baddeleyite-type HfO₂, substitutional tin impurity at the hafnium site, spin state with total moment 0 μB for defect charge 0 and 1 μB for defect charge -1 / HSE06 (remark: one charge is never the lowest (negative U); from an extrapolated curve; such values missed their lab check) / relaxation energy (charge -1, from the geometry of charge 0): 1.11 eV / Huang Rhys factor (charge -1, from the geometry of charge 0): 23
gas-phase reaction GeH2Et2 → GeHEt2 + H / a collision-limit estimate on CCSD(T)//PBE0-D3(BJ) (remark: not checked against measurements) / log10 of an upper bound on the high-pressure rate constant in s⁻¹ (200 °C): -22.5 / log10 of an upper bound on the high-pressure rate constant in s⁻¹ (300 °C): -15.6 / log10 of an upper bound on the high-pressure rate constant in s⁻¹ (400 °C): -10.7
gaseous Ru(NMe2)2, name: bis(dimethylamido)ruthenium / ωB97M-V//ωB97X-D3(BJ) (remark: a ground state's spin is unsure) / Ru 5s share of the extra electron's orbital in the relaxed anion: 52 % / Ru 4d share of the extra electron's orbital in the relaxed anion: 42 % / root-mean-square radius of the extra electron's orbital in the relaxed anion: 1.9 Å
the reaction H2O* → OH* + H* on Ru(0001) precovered with 11.8 O per nm², 1.02 nm² cell / rev-vdW-DF2 (remark: this method missed its lab check on clean surfaces' barriers; the layer rearranges into a higher form than its reference, and a lower one may exist) / activation barrier from the adsorbed reactant: 1.29 eV
HF-assisted hydrolysis of the Ge–Ge bond in the germanium cluster model GeH₂(GeH₃)-GeH₃ in aqueous solution, 3 extra explicit H2O, [etchant] = 1 M, direct route, no adduct / ωB97M-V/C-PCM//B3LYP-D4 (remark: this method missed its lab check; the change with temperature is unreliable; ωB97M-V's barriers for Ge and SiGe are far above those from measured etch rates) / log10 of the Eyring rate per bond in s⁻¹ (80 °C, 1 mol/L of etchant): -15.5
α-Al2O3 in R-3c, Ta on Al's site / DD-RSH-CAM / zero phonon line (hole capture at charge +1): 5.55 eV / relaxation energy (hole capture at charge +1): 1.22 eV / mean phonon energy (hole capture at charge +1): 94 meV / lower bound on the Huang Rhys factor (hole capture at charge +1): 13.0 / classical barrier to nonradiative capture (hole capture at charge +1): 3.84 eV / emission peak if radiative (hole capture at charge +1): 4.33 eV
periclase (MgO), substitutional indium impurity at the magnesium site / DD-RSH-CAM (remark: a lower state may be missing; a further charge may be stable; this method missed its lab check) / highest stable charge: 1 e / lowest stable charge: -1 e
hydrogen-passivated silicon (110) surface, reaction H* + H* → H2(g) (recombinative desorption) at two bonded surface atoms (Si-H and Ge-H), 1.25 nm² surface cell / transition-state theory on HSE06-D3(BJ)//r²SCAN+rVV10 with a CCSD(T) cluster correction (remark: r2SCAN+rVV10 missed its lab check on barriers; a higher saddle may lie on the way; other bonds change too; the surface rearranged as it relaxed) / log10 of the rate constant of crossing the barrier in s⁻¹ (400 °C): -5.9 / log10 of the rate constant of crossing the barrier in s⁻¹ (600 °C): -1.4 / log10 of the rate constant of crossing the barrier in s⁻¹ (800 °C): 1.5 / log10 of the rate constant of crossing the barrier in s⁻¹ (1000 °C): 3.4
Pt diffusion along the Σ5 (210)[001] symmetric tilt grain boundary in fcc Cu / PBEsol (remark: the same calculation in r2SCAN missed its lab check) / migration barrier of the pair of substitutional Pt and a vacancy on Cu sites (along [001]): 0.79 eV / migration barrier of the pair of substitutional Pt and a vacancy on Cu sites (along [1-20]): 0.85 eV / migration barrier of the Pt interstitial or interstitialcy (along [001]): 1.26 eV / migration barrier of the Pt interstitial or interstitialcy (along [1-20]): 1.65 eV
anion dissociation (InH(OH)⁻ → In(OH)⁻ + H, gas phase) / ωB97M-V//ωB97X-D3(BJ) (remark: not checked against measurements) / dissociation energy at 0 K: 2.59 eV
amorphous multicomponent oxide with In, Ga and Zn cations in a mole ratio of 2:1:1, H atom (neighbours Ga at 1.90 Å (which has 4 O), In at 2.01 Å (6 O); nearest O at 2.42 and 2.50 Å) at interstitial H (charge -1; as H on metal; nearest metals Ga at 1.9 Å, In at 2.0 Å, Zn at 2.5 Å, In at 3.0 Å and In at 3.1 Å) / r2SCAN (remark: such values missed their lab check, which had only other elements; a learned potential made the glass; usually not the lowest form at this charge) / quadrupole coupling C_Q of ²H: 0.031 MHz / field-gradient asymmetry η: 0.69
LaAlGe in I41md, r2SCAN structure / r²SCAN + spin-orbit coupling / product ρλ of resistivity and mean free path (constant mean free path, along a): 105 ×10⁻¹⁶ Ω m² / product ρλ of resistivity and mean free path (constant mean free path, along c): 152 ×10⁻¹⁶ Ω m² / product ρλ of resistivity and mean free path (constant mean free path, from the conductivity's mean over directions): 117 ×10⁻¹⁶ Ω m²
otherwise hydrogen-terminated Si(110) surface, band of the bend of SiH bonded to three Si (4 modes per cell) at the reacting site before the step SiH3Cl(g) → SiH3* + Cl* (at two bonded surface atoms (bare Si and bare Si)), cell area 1.3 nm² / PBEsol (remark: not checked against measurements) / infrared intensity (per cell, field normal to the surface): 1.4 km/mol
wurtzite AlN in P63mc, P on N's site next to a vacancy of N, in the lowest form on its migration path / PBEsol (remark: a rival form or path lies close; not checked against measurements) / lowest principal value of the elastic dipole (positive if it expands the crystal) (charge +1, Fermi level at the valence band top): 13.9 eV / middle principal value of the elastic dipole (positive if it expands the crystal) (charge +1, Fermi level at the valence band top): 14.7 eV / highest principal value of the elastic dipole (positive if it expands the crystal) (charge +1, Fermi level at the valence band top): 21.0 eV
clean (110) surface of RuAl, Cl atom (bonded to Si) of intact adsorbed SiHCl3, adsorption density 1.00 nm⁻² / r²SCAN+rVV10 (remark: at best metastable, as a reacted form is lower) / bond length Cl-Si: 2.03 Å / height above the adsorbate-free surface's top heavy atom: 5.4 Å
Ti adatom defect in free-standing monolayer MoTe₂ (2H phase) / HSE06 (remark: the same atoms are lower as another defect; may be a broken-symmetry spin state; such sites, shapes and spins missed their lab check) / net spin moment (charge -1): 3 μB
the aqueous equilibrium C2H5N4⁺ ⇌ C2H4N4 + H⁺, ligand, in any protonation state: 3-amino-1,2,4-triazole / r²SCAN-D4/SMD//B3LYP-D4 with 12 explicit outer waters (remark: the method's mean absolute error on like measurements is 2.0 log units) / pKa at 25 °C: 3.6
reaction CrOCl₄(g) → CrCl₄(g) + O(g) / B2GP-PLYP-D3(BJ)//ωB97X-D3(BJ) (remark: not checked against measurements) / bond dissociation energy at 0 K: 2.31 eV
F_O defect in melt-quenched amorphous InGaZnO₄ (quench rate: 270 K/ps), Fermi level at the conduction band edge, reference states ½F₂ and ½O₂, oxygen site with original nearest neighbors Ga (1.80 Å) and In (2.16, 2.17 Å) / r2SCAN (remark: a learned potential made the glass; not checked against measurements; one site in one model; in a larger cell the conduction band may take its electrons) / formation energy (charge -1): 0.11 eV
wurtzite GaN with Mg on 18.8% of the cation sites and compensating vacancies on 6.25% of the N sites, stress-free, one quasi-random Ga39Mg9N45 cell / r2SCAN (remark: not checked against measurements) / electromechanical coupling kt²: 2.8 %
an O vacancy with added 2 H near the interface of amorphous Al2O3 on β-Ga2O3(-201), 1.1 Å into the amorphous Al2O3 from interface 1 / HISS (remark: one site in one model; shallow levels aren't counted; the passivant doesn't stay bonded at the defect; a nearby site is lower; a lower state of another sort isn't counted; includes a wider rearrangement of the stack; its depth differs with its charge) / stable charge with the Fermi level at the VBM of β-Ga2O3: 4 e / stable charge with the Fermi level at the CBM of β-Ga2O3: 2 e
CoSi2 in Fm-3m, Si on Co's site / PBEsol + dilute-defect thermodynamics (remark: not checked against measurements) / effective (Arrhenius) formation energy at 300 °C (stoichiometric crystal): 0.51 eV / effective (Arrhenius) formation energy at 300 °C (0.2 at.% excess Co): 1.39 eV / effective (Arrhenius) formation energy at 300 °C (0.2 at.% excess Si): -0.01 eV
interstitial hydrogen in amorphous indium gallium zinc oxide (In:Ga:Zn = 2:2:1), average over sites / r2SCAN (remark: a learned potential made the glass; not checked against measurements; leaves out levels buried in the valence band, so may be too shallow; some of its traps are shallow in r2SCAN, and may ionise in a larger cell) / filled Kohn-Sham defect level relative to the conduction band minimum (charge -1, as a hydroxyl beside two trapped electrons): -0.39 eV
β-Si₃N₄(101̄0) slab with 1.5 HF adsorbed per nm² of its initially bare face, reaction HF(g) → HF(surface, split or whole), 1.32 nm² surface cell / RPBE//r²SCAN+rVV10 (remark: not checked against measurements; a rebuilt layer, which a real surface needn't reach) / mean reaction energy (from zero up to this coverage): -4.23 eV / mean reaction energy (from 0.8 per nm² up to this coverage): -4.32 eV
an isolated pair of neutral Mo and Ba atoms, lowest electronic state found, head-on collision, by centre-of-mass energy / scalar-relativistic r²SCAN (remark: not checked against measurements) / distance of closest approach (at 1 eV): 2.106 Å / distance of closest approach (at 3 eV): 1.942 Å / distance of closest approach (at 10 eV): 1.738 Å / distance of closest approach (at 30 eV): 1.513 Å / distance of closest approach (at 100 eV): 1.236 Å / distance of closest approach (at 300 eV): 0.975 Å
reaction Ir(cod)* → Ir* + cod* on Ir(111), cod: 1,5-cyclooctadiene / rev-vdW-DF2 (remark: this method missed its lab check; only an estimate, as no saddle converged) / activation barrier from the adsorbed reactant: 2.62 eV
Re₂Al in No. 139, oxygen displaced off-center from the aluminum lattice site / PBEsol (remark: not checked against measurements) / formation energy relative to that of O's most stable site (extreme Re-rich limit, where a native defect costs no energy): 0.56 eV / formation energy relative to that of O's most stable site (extreme Al-rich limit, where a native defect costs no energy): 2.41 eV / formation energy relative to that of O's most stable site (chemical potentials midway between their two extremes): 1.49 eV
single Mg atom on freestanding monolayer 1H-MoSe₂ with a V_Mo defect / rev-vdW-DF2 on r²SCAN+rVV10 geometries (remark: the same calculation in r2SCAN+rVV10 missed its lab check) / binding energy (at its deepest site, against the free atom, positive if bound): 4.26 eV / energy relative to an adatom on the pristine sheet (at its deepest site): -3.92 eV
the gas-phase reaction Br2 → 2 Br / a collision-limit estimate on ωB97M-V//PBE0-D3(BJ) with Lindemann falloff (remark: not checked against measurements) / log10 of an upper bound on the rate constant in s⁻¹ (300 °C, in 100 Pa of N2): -8.7
(010) surface of NiSi (indexed in Pnma with b as the shortest axis), initially clean, following adsorption of 10.6 hydrogen atoms per nm², 1.13 nm² surface cell / r²SCAN+rVV10 (remark: a rebuilt layer, which a real surface needn't reach; from a provisional projection; the starting surface has a lower form) / mean H-Si ICOHP (added H bonded to 1 Si): -5.95 eV / mean H-Si bond order ICOBI (added H bonded to 1 Si): 0.85
amorphous In-Ga oxide (In:Ga = 1:1), O atom (neighbours Ga at 1.87 Å (which has 4 O), In at 2.15 Å (6 O), In at 2.19 Å (6 O); 3.26 Å from the defect) at an O vacancy (charge +2; the missing O was bonded to 1 In and 2 Ga; nearest metals Ga at 1.8 Å, In at 2.3 Å, Ga at 2.7 Å, Ga at 2.8 Å and In at 3.2 Å), 1 eV broadening, energy scale calibrated to ZnO's measured peak / LAK with a full core hole on r²SCAN geometries (remark: not checked against measurements; a learned potential made the glass; includes a lasting rearrangement of the glass) / peak cross-section of the O K-edge absorption (1st of 3 peaks): 0.86 Mb / peak cross-section of the O K-edge absorption (2nd of 3 peaks): 0.83 Mb / peak cross-section of the O K-edge absorption (3rd of 3 peaks): 0.44 Mb
product complex in the Ni(CH₂CHCH₂)(SiH₃) + CH₃CHCH₂ silylation channel of the gas-phase Ni(CH₂CHCH₂)₂ + SiH₄ reaction, singlet spin state / ωB97X-D3(BJ) / H-C distance (bond that the reaction forms): 1.10 Å / H-C Mayer bond order (bond that the reaction forms): 0.96